Relaxed structures from a DFT study of Ge on Sb's site at the Ga core of the 30° Shockley partial in GaSb (F-43m)

They can include metastable forms and reference structures, such as a clean host or a free molecule. Learned potentials proposed many of the starting structures, and made any amorphous part.

The defect in the dipole's cell (Ga288GeSb287, charge -1), relaxed in r2SCAN:
576
Lattice="23.1983 -21.2788 1.0439 21.9976 21.2788 -0.9209 0 0 17.3492" pbc="T T T"
Sb 13.518 10.19 -0.387
Ga 31.078 11.061 -0.313
Sb 18.607 6.641 -0.196
Sb 26.133 6.621 -0.165
Ga 21.119 7.514 -0.162
Ga 28.63 7.499 -0.223
Sb 21.088 10.169 -0.174
Sb 28.595 10.152 -0.227
Ga 23.595 11.047 -0.17
Ga 16.044 11.067 -0.246
Sb 16.068 13.729 -0.215
Ga 26.093 14.587 -0.163
Sb 23.712 3.083 -0.079
Ga 18.675 3.987 -0.126
Ga 26.207 3.968 -0.107
Sb 23.593 13.704 -0.131
Ga 18.591 14.608 -0.141
Sb 26.119 17.244 -0.082
Sb 18.651 17.264 -0.053
Ga 21.173 18.154 -0.024
Sb 14.02 -0.48 0.15
Ga 23.832 0.43 0.051
Ga 16.463 0.453 0.058
Ga 14.037 -3.143 0.305
Ga 29.067 -3.096 0.263
Sb 31.701 -7.489 0.432
Sb 34.264 -3.843 0.433
Ga 11.611 -6.829 0.501
Ga 34.219 -6.528 0.534
Sb 11.628 -4.215 0.509
Sb 9.08 -7.585 0.641
Ga 6.607 -3.131 0.774
Sb 6.649 -0.452 0.936
Ga 36.787 -2.834 0.957
Ga 4.211 0.48 1.048
Sb 44.592 -0.459 1.182
Ga 42.108 0.428 1.241
Sb 4.564 3.122 1.306
Ge 36.943 -0.388 1.432
Ga 7.119 3.992 1.375
Sb 7.179 6.654 1.478
Ga 37.322 4.054 1.619
Sb 37.353 6.692 1.66
Ga 9.716 7.509 1.691
Sb 12.361 3.049 1.832
Sb 34.849 3.179 1.817
Ga 32.368 7.556 1.796
Sb 32.344 10.197 1.826
Ga 12.258 11.114 1.752
Ga 14.867 3.982 1.949
Sb 14.812 6.641 1.863
Sb 29.892 6.629 1.935
Sb 17.312 10.183 1.936
Sb 10.368 -0.673 2.006
Ga 29.956 3.972 2
Sb 22.377 6.625 2.016
Ga 17.331 7.524 1.957
Ga 24.88 7.503 2.005
Sb 24.845 10.157 1.995
Ga 27.344 11.035 1.951
Ga 19.829 11.059 1.991
Sb 19.839 13.716 2.03
Sb 27.333 13.687 1.986
Ga 22.35 14.598 2.05
Sb 32.562 -0.423 2.13
Sb 19.944 3.093 2.067
Sb 27.469 3.085 2.064
Ga 22.448 3.971 2.077
Sb 22.399 17.254 2.138
Ga 24.905 18.151 2.115
Sb 25.136 -0.454 2.21
Ga 20.099 0.444 2.242
Ga 27.631 0.431 2.168
Ga 22.755 -17.272 2.35
Sb 17.611 -0.448 2.288
Ga 12.736 0.441 2.262
Sb 20.258 -18.18 2.383
Sb 22.829 -14.615 2.43
Ga 25.338 -13.727 2.441
Ga 22.829 -6.641 2.439
Sb 22.77 -3.987 2.37
Ga 17.754 -3.102 2.395
Ga 25.274 -3.107 2.373
Ga 17.845 -13.712 2.496
Sb 17.852 -11.061 2.522
Sb 25.367 -11.068 2.472
Ga 20.349 -10.178 2.474
Ga 27.882 -10.185 2.519
Sb 20.328 -7.524 2.456
Sb 27.878 -7.526 2.491
Ga 15.314 -6.662 2.537
Sb 15.273 -4.007 2.483
Sb 30.356 -3.975 2.474
Ga 32.866 -3.044 2.513
Ga 34.946 0.613 2.525
Ga 30.394 -6.633 2.573
Ga 10.337 -3.263 2.616
Sb 32.944 -11.089 2.684
Ga 12.851 -10.224 2.661
Sb 12.835 -7.581 2.694
Sb 35.482 -7.486 2.736
Ga 7.827 -6.716 2.828
Sb 7.842 -4.072 2.888
Ga 38.012 -6.62 2.982
Ga 8.11 0.454 2.995
Sb 38.059 -3.962 3.052
Ga 40.609 -3.116 3.174
Sb 3.047 -0.458 3.222
Ga 0.57 0.452 3.287
Sb 40.871 -0.464 3.398
Ga 38.359 0.317 3.362
Sb 8.431 3.071 3.53
Sb 38.533 3.033 3.713
Ga 36.114 7.555 3.846
Ga 10.998 3.89 3.923
Sb 10.995 6.581 3.893
Sb 13.518 10.189 3.949
Ga 33.643 4.146 3.967
Sb 33.597 6.759 3.973
Ga 13.516 7.51 4.004
Ga 31.097 11.05 4.02
Sb 18.6 6.634 4.143
Ga 28.64 7.512 4.109
Sb 28.601 10.164 4.109
Ga 16.041 11.074 4.092
Sb 16.058 13.739 4.121
Sb 16.152 3.094 4.162
Sb 31.217 3.087 4.152
Ga 18.668 3.978 4.216
Ga 26.21 3.967 4.227
Sb 26.145 6.623 4.17
Ga 21.113 7.511 4.177
Sb 21.088 10.168 4.161
Ga 23.596 11.05 4.168
Sb 23.604 13.707 4.205
Ga 18.584 14.603 4.204
Ga 26.108 14.594 4.173
Ga 31.302 0.405 4.303
Sb 23.717 3.087 4.256
Sb 18.638 17.259 4.299
Sb 26.156 17.254 4.251
Ga 21.155 18.153 4.322
Sb 28.824 -0.454 4.387
Sb 21.396 -0.449 4.396
Ga 16.294 0.448 4.428
Ga 23.883 0.435 4.372
Sb 23.994 -18.163 4.512
Ga 26.515 -17.262 4.527
Ga 21.51 -3.102 4.529
Sb 13.792 -0.474 4.544
Ga 19 -17.291 4.566
Sb 19.078 -14.628 4.642
Sb 26.593 -14.605 4.614
Ga 21.574 -13.732 4.607
Sb 21.596 -11.072 4.639
Ga 24.101 -10.186 4.637
Sb 24.088 -7.529 4.618
Ga 19.075 -6.645 4.626
Ga 26.598 -6.65 4.644
Sb 19.018 -3.991 4.561
Sb 26.546 -3.995 4.565
Ga 14.01 -3.125 4.646
Ga 29.054 -3.099 4.605
Ga 29.116 -13.722 4.68
Sb 29.156 -11.058 4.702
Ga 16.604 -10.184 4.701
Sb 16.582 -7.534 4.691
Sb 14.119 -11.09 4.797
Ga 31.682 -10.171 4.824
Sb 31.701 -7.496 4.767
Ga 11.548 -6.654 4.849
Sb 34.254 -3.869 4.758
Ga 34.222 -6.55 4.864
Sb 11.523 -3.982 4.863
Sb 9.074 -7.579 4.979
Ga 6.668 -3.144 5.105
Ga 34.921 0.678 5.064
Ga 36.832 -3.067 5.241
Sb 6.915 -0.476 5.213
Ga 4.414 0.452 5.339
Sb 44.503 -0.458 5.555
Ga 42.019 0.443 5.628
Sb 4.592 3.111 5.633
Sb 37.209 -0.455 5.654
Ga 7.134 3.983 5.694
Sb 7.19 6.647 5.803
Ga 37.35 4.034 5.891
Sb 37.364 6.677 5.986
Ga 9.722 7.505 6.022
Sb 34.883 3.162 6.053
Ga 12.257 11.109 6.09
Sb 12.321 3.03 6.188
Sb 14.799 6.624 6.205
Ga 32.362 7.562 6.175
Sb 32.343 10.201 6.183
Ga 14.847 3.958 6.294
Ga 29.947 3.977 6.298
Sb 29.885 6.634 6.273
Ga 17.322 7.513 6.295
Ga 24.882 7.501 6.338
Sb 17.308 10.174 6.269
Sb 24.843 10.155 6.331
Ga 19.828 11.05 6.328
Ga 27.343 11.03 6.29
Sb 27.327 13.681 6.331
Sb 32.78 -0.371 6.401
Sb 19.95 3.094 6.403
Sb 27.462 3.085 6.403
Ga 22.452 3.972 6.414
Sb 22.379 6.625 6.35
Sb 19.845 13.707 6.364
Ga 22.355 14.596 6.382
Ga 24.916 18.156 6.439
Ga 20.125 0.444 6.538
Ga 27.584 0.43 6.545
Sb 22.41 17.253 6.465
Sb 17.645 -0.453 6.559
Sb 25.102 -0.458 6.575
Sb 20.24 -18.17 6.722
Ga 22.746 -17.27 6.692
Sb 22.767 -3.989 6.712
Ga 17.756 -3.106 6.719
Ga 25.269 -3.109 6.713
Sb 22.823 -14.612 6.77
Ga 17.852 -13.715 6.824
Ga 25.332 -13.718 6.781
Sb 25.367 -11.06 6.81
Ga 20.349 -10.179 6.813
Sb 20.325 -7.525 6.8
Sb 27.888 -7.515 6.828
Ga 22.826 -6.644 6.781
Sb 15.276 -4.012 6.802
Sb 30.382 -3.954 6.804
Ga 32.898 -3.006 6.841
Ga 12.567 0.424 6.764
Sb 17.853 -11.063 6.86
Ga 27.885 -10.176 6.858
Ga 15.32 -6.666 6.862
Ga 30.408 -6.619 6.905
Sb 32.944 -11.094 7.02
Ga 12.851 -10.228 6.963
Sb 12.839 -7.587 6.96
Sb 35.473 -7.492 7.079
Ga 10.306 -3.259 7.142
Ga 7.821 -6.727 7.172
Ga 38.005 -6.641 7.337
Sb 7.818 -4.087 7.262
Sb 38.044 -3.98 7.441
Ga 40.588 -3.114 7.523
Sb 3.104 -0.452 7.483
Ga 7.936 0.479 7.502
Ga 0.625 0.453 7.565
Sb 10.289 -0.666 7.753
Sb 40.764 -0.452 7.799
Ga 38.269 0.471 7.926
Sb 8.392 3.092 7.887
Sb 38.505 3.132 8.075
Sb 10.984 6.586 8.235
Ga 36.114 7.551 8.174
Ga 10.975 3.9 8.273
Ga 33.656 3.987 8.274
Sb 33.631 6.649 8.297
Ga 13.509 7.509 8.343
Sb 13.517 10.187 8.287
Ga 28.63 7.499 8.45
Sb 28.595 10.151 8.448
Ga 16.044 11.061 8.429
Ga 31.079 11.059 8.359
Ga 31.42 0.469 8.54
Sb 16.171 3.091 8.497
Sb 31.184 3.113 8.476
Ga 18.674 3.988 8.549
Sb 18.606 6.642 8.479
Sb 26.133 6.62 8.51
Ga 21.119 7.514 8.513
Sb 21.087 10.169 8.501
Ga 23.595 11.047 8.505
Sb 16.07 13.723 8.46
Sb 23.593 13.704 8.545
Ga 18.594 14.599 8.535
Ga 26.093 14.587 8.513
Sb 23.712 3.083 8.596
Ga 26.207 3.967 8.566
Sb 26.119 17.244 8.594
Sb 18.656 17.256 8.626
Sb 21.342 -0.451 8.746
Sb 28.921 -0.447 8.684
Ga 23.833 0.43 8.724
Ga 16.462 0.453 8.733
Ga 21.178 18.153 8.653
Sb 24.006 -18.163 8.84
Sb 14.019 -0.48 8.825
Ga 19.011 -17.278 8.915
Ga 26.526 -17.265 8.852
Sb 26.598 -14.607 8.942
Ga 21.575 -13.728 8.948
Sb 19.003 -3.989 8.901
Sb 26.556 -3.986 8.9
Ga 21.497 -3.103 8.867
Ga 29.07 -3.097 8.935
Sb 19.075 -14.618 8.984
Ga 29.123 -13.733 9.01
Sb 21.6 -11.069 8.977
Sb 29.157 -11.066 9.037
Ga 16.593 -10.191 9.038
Ga 24.106 -10.182 8.976
Sb 16.566 -7.537 9.031
Sb 24.096 -7.525 8.954
Ga 19.06 -6.644 8.966
Ga 26.607 -6.642 8.98
Ga 14.037 -3.144 8.98
Sb 14.097 -11.076 9.131
Sb 31.693 -7.499 9.107
Sb 34.229 -3.873 9.104
Ga 31.681 -10.176 9.161
Ga 11.611 -6.83 9.177
Ga 34.213 -6.557 9.209
Sb 11.628 -4.215 9.185
Sb 9.08 -7.587 9.315
Ga 6.607 -3.132 9.45
Ga 36.777 -3.036 9.61
Sb 6.647 -0.453 9.612
Ga 4.208 0.479 9.726
Sb 44.593 -0.459 9.861
Ga 42.114 0.44 9.926
Sb 4.563 3.121 9.982
Sb 36.941 -0.393 10.085
Ga 7.118 3.991 10.051
Sb 7.178 6.652 10.153
Ga 37.32 4.042 10.292
Sb 37.354 6.683 10.331
Ga 9.715 7.505 10.366
Ga 12.256 11.106 10.429
Sb 12.361 3.048 10.506
Sb 34.833 3.21 10.491
Sb 14.812 6.641 10.538
Ga 32.368 7.553 10.466
Sb 32.345 10.194 10.499
Ga 14.867 3.981 10.624
Sb 29.892 6.629 10.608
Ga 17.331 7.524 10.633
Sb 17.311 10.183 10.614
Ga 27.344 11.034 10.625
Sb 10.368 -0.674 10.681
Sb 19.944 3.093 10.742
Sb 27.469 3.085 10.737
Ga 29.956 3.972 10.673
Sb 22.377 6.625 10.69
Ga 24.88 7.502 10.68
Sb 24.845 10.156 10.67
Ga 19.828 11.058 10.667
Sb 19.839 13.715 10.709
Sb 27.333 13.686 10.661
Ga 22.35 14.598 10.725
Sb 32.524 -0.438 10.801
Ga 27.63 0.431 10.838
Ga 22.448 3.971 10.752
Sb 22.398 17.255 10.817
Ga 24.904 18.151 10.791
Sb 25.136 -0.455 10.884
Ga 12.736 0.44 10.937
Ga 20.099 0.444 10.916
Ga 22.76 -17.271 11.025
Sb 22.771 -3.987 11.044
Ga 25.274 -3.107 11.047
Sb 17.611 -0.449 10.963
Sb 20.258 -18.171 11.059
Sb 22.829 -14.614 11.105
Ga 25.339 -13.727 11.116
Sb 25.367 -11.068 11.147
Ga 20.349 -10.18 11.148
Sb 20.328 -7.525 11.13
Ga 22.829 -6.642 11.114
Sb 30.355 -3.977 11.149
Ga 17.753 -3.103 11.07
Ga 17.847 -13.716 11.169
Sb 17.851 -11.064 11.195
Ga 27.882 -10.186 11.194
Sb 27.877 -7.526 11.166
Ga 15.314 -6.664 11.21
Ga 30.394 -6.637 11.249
Sb 15.273 -4.008 11.157
Ga 32.868 -3.055 11.206
Ga 12.853 -10.229 11.334
Ga 10.337 -3.263 11.291
Ga 34.816 0.698 11.339
Sb 32.941 -11.093 11.36
Sb 12.836 -7.585 11.368
Sb 35.477 -7.495 11.416
Ga 7.827 -6.717 11.502
Sb 7.842 -4.073 11.563
Ga 38.012 -6.646 11.663
Ga 8.111 0.454 11.669
Sb 38.059 -3.988 11.758
Ga 40.61 -3.127 11.85
Sb 3.042 -0.458 11.9
Ga 0.564 0.452 11.971
Sb 40.885 -0.473 12.084
Ga 38.414 0.382 12.2
Sb 8.431 3.07 12.205
Sb 38.535 3.078 12.411
Ga 36.116 7.548 12.522
Ga 10.998 3.889 12.598
Sb 10.995 6.58 12.569
Sb 13.517 10.188 12.627
Ga 33.633 4.161 12.654
Sb 33.593 6.77 12.65
Ga 13.515 7.509 12.68
Ga 31.098 11.048 12.694
Sb 16.152 3.093 12.836
Sb 31.212 3.086 12.828
Sb 18.6 6.633 12.818
Sb 26.145 6.622 12.844
Ga 28.641 7.512 12.784
Sb 21.088 10.167 12.837
Sb 28.601 10.164 12.783
Ga 23.596 11.049 12.842
Ga 16.039 11.075 12.771
Sb 16.054 13.741 12.811
Ga 26.108 14.593 12.847
Sb 23.717 3.086 12.93
Ga 18.668 3.977 12.89
Ga 26.211 3.966 12.903
Ga 21.113 7.511 12.851
Sb 23.604 13.707 12.879
Ga 18.581 14.606 12.881
Sb 26.157 17.253 12.926
Ga 23.883 0.435 13.046
Ga 31.284 0.404 12.984
Sb 18.63 17.262 12.985
Ga 21.149 18.154 12.999
Sb 28.81 -0.456 13.064
Sb 21.396 -0.45 13.07
Ga 16.294 0.448 13.102
Sb 23.992 -18.163 13.189
Ga 19.017 -17.281 13.25
Ga 26.514 -17.263 13.203
Sb 19.018 -3.992 13.236
Sb 26.545 -3.995 13.24
Ga 21.51 -3.103 13.203
Sb 13.793 -0.475 13.219
Sb 19.08 -14.621 13.32
Sb 26.592 -14.605 13.289
Ga 21.578 -13.729 13.283
Sb 21.597 -11.07 13.314
Ga 24.102 -10.185 13.312
Sb 24.087 -7.528 13.293
Ga 19.075 -6.646 13.301
Ga 26.598 -6.65 13.32
Ga 14.01 -3.125 13.32
Ga 29.054 -3.101 13.283
Ga 29.115 -13.723 13.355
Sb 29.155 -11.058 13.377
Ga 16.604 -10.186 13.376
Sb 16.582 -7.536 13.365
Sb 31.699 -7.497 13.444
Sb 34.249 -3.873 13.445
Sb 14.12 -11.095 13.47
Ga 31.681 -10.173 13.5
Ga 11.548 -6.655 13.522
Ga 34.221 -6.555 13.545
Sb 11.524 -3.983 13.536
Sb 9.074 -7.58 13.652
Ga 6.668 -3.144 13.78
Ga 36.82 -3.065 13.939
Sb 6.916 -0.477 13.886
Ga 34.916 0.685 13.852
Ga 4.415 0.452 14.014
Sb 44.49 -0.456 14.239
Ga 42.001 0.441 14.337
Sb 4.593 3.111 14.308
Sb 37.198 -0.459 14.409
Ga 7.134 3.983 14.369
Sb 7.19 6.648 14.478
Ga 37.35 4.043 14.607
Sb 34.875 3.19 14.745
Sb 37.364 6.684 14.669
Ga 9.722 7.507 14.697
Ga 12.256 11.114 14.766
Sb 12.321 3.03 14.863
Sb 14.799 6.625 14.881
Sb 29.884 6.634 14.949
Ga 32.36 7.566 14.856
Sb 17.308 10.175 14.946
Sb 32.342 10.205 14.859
Ga 14.848 3.958 14.969
Ga 29.947 3.977 14.979
Sb 22.38 6.625 15.025
Ga 17.322 7.514 14.97
Ga 24.883 7.501 15.012
Sb 24.844 10.155 15.006
Ga 27.343 11.03 14.964
Ga 19.827 11.052 15.003
Sb 19.843 13.709 15.04
Sb 27.327 13.681 15.005
Sb 32.751 -0.38 15.085
Sb 19.95 3.093 15.077
Sb 27.461 3.085 15.08
Ga 22.452 3.972 15.088
Ga 22.354 14.596 15.056
Sb 22.409 17.253 15.139
Ga 24.915 18.156 15.113
Sb 17.645 -0.453 15.233
Ga 20.126 0.444 15.212
Ga 27.579 0.431 15.225
Sb 25.099 -0.458 15.251
Sb 20.239 -18.17 15.409
Ga 22.746 -17.27 15.37
Sb 22.823 -14.612 15.446
Sb 22.766 -3.989 15.387
Ga 17.757 -3.106 15.393
Ga 25.268 -3.109 15.389
Ga 12.568 0.424 15.438
Ga 17.853 -13.712 15.505
Ga 25.332 -13.718 15.457
Sb 17.853 -11.061 15.537
Sb 25.368 -11.06 15.485
Ga 20.349 -10.178 15.489
Ga 27.885 -10.176 15.534
Sb 20.325 -7.525 15.474
Sb 27.888 -7.515 15.503
Ga 15.32 -6.666 15.536
Ga 22.826 -6.643 15.456
Sb 15.276 -4.012 15.476
Sb 30.381 -3.953 15.481
Ga 32.901 -3.015 15.54
Ga 12.851 -10.228 15.636
Sb 12.839 -7.587 15.633
Ga 30.408 -6.617 15.583
Sb 32.944 -11.092 15.696
Sb 35.474 -7.487 15.759
Ga 7.821 -6.728 15.846
Ga 10.307 -3.259 15.815
Sb 7.818 -4.087 15.936
Ga 37.999 -6.614 16.021
Sb 38.02 -3.954 16.157
Ga 40.567 -3.096 16.201
Sb 3.105 -0.452 16.156
Ga 0.626 0.453 16.24
Ga 7.937 0.48 16.175
Sb 10.29 -0.666 16.427
Sb 40.699 -0.433 16.489
Sb 8.392 3.093 16.561
Ga 38.161 0.431 16.788
Sb 38.503 3.109 16.771
Ga 10.976 3.901 16.947
Sb 10.985 6.588 16.91
Ga 36.112 7.56 16.857
Ga 33.658 3.996 16.978
Sb 33.629 6.656 16.977
Ga 13.51 7.512 17.018
Ga 31.418 0.467 17.239
Sb 16.171 3.091 17.172
Sb 31.186 3.113 17.155
Sb 21.341 -0.45 17.421
Sb 28.919 -0.447 17.363
Sb 24.007 -18.163 17.516
Ga 26.526 -17.264 17.527
Ga 21.497 -3.102 17.542
Ga 18.999 -17.28 17.599
Sb 26.599 -14.606 17.617
Ga 21.573 -13.728 17.624
Sb 24.095 -7.525 17.629
Ga 19.06 -6.643 17.641
Sb 19.003 -3.988 17.576
Sb 26.555 -3.986 17.575
Sb 19.074 -14.619 17.663
Ga 29.124 -13.73 17.685
Sb 21.6 -11.07 17.652
Sb 29.16 -11.062 17.712
Ga 16.593 -10.188 17.714
Ga 24.105 -10.182 17.651
Sb 16.566 -7.534 17.706
Ga 26.606 -6.642 17.655
Sb 14.096 -11.068 17.807
Ga 31.683 -10.167 17.835
